Simulation summary

* amorphous InGaZnO4 of low density (5.53 g/cm³), O atom (bonded to 2 In and 1 Zn; 2.02 Å from the defect) at interstitial H (charge +1; as a hydroxyl; nearest metals Zn at 2.4 Å, Zn at 2.4 Å, Zn at 2.4 Å, Ga at 2.4 Å and In at 2.7 Å): r²SCAN (remark: such values missed their lab check; a learned potential made the glass) ¹⁷O quadrupolar coupling constant C_Q 4.26 MHz, asymmetry parameter of the nuclear quadrupole interaction 0.37